intermediate species in In–N bond rupture through attack of HF2⁻ on InCl2(H2O)-NHIn(OH)2(H2O) (a molecular model of InN) in aqueous medium, 3 further explicit waters, etchant at 1 mol/L, a path on which the metal first binds the new group; at this point: with the bond whole and a new group other than water on the metal by B3LYP-D4/C-PCM => indium–nitrogen separation along the bond to the leaving group 2.231 Å, In-F bond length (entering group) 2.140 Å, angle of the new bond relative to the bond to the leaving group 88 deg